{"formula": "clean Rh(100) surface after uptake of 7.0 N atoms/nm²", "case": "1.15 nm² cell", "xc": "r2SCAN+rVV10", "remark": "from a provisional projection; its electronic state is in doubt; r2SCAN+rVV10's magnetism here may be an artefact", "pre-modification mean ICOHP of the Rh-Rh back bonds that survive, at surface Rh that becomes bonded to 2 added N [eV]": -1.33, "post-modification mean ICOHP of surviving Rh-Rh back bonds at surface Rh bonded to 2 added N [eV]": -0.94}